DFT results

With GGA-PBE, we obtain for CuAu-ordered GaAlAs2 (P-4m2, tetragonal) (remark: doubtful) an ε(0) of 14.

With GGA-PBEsol, we obtain for siderite (FeCO3) (R-3c) (+6.75% shear strain between [1-100] and [0001]) a density of electronic states g(E) within roughly 0.2 eV on either side of the Fermi level of 0.876 states/eV per atom, a spin polarisation near the Fermi level of -100 %, a max. atomic spin moment ms of 3.586 μ_B, an E_strain of 6.201 meV/atom and a shear stress σs of 3.170 GPa. Experimentally, unstrained FeCO3 (calcite type, R-3c) has an ordered moment of 5 μB (for Fe, neutron diffraction).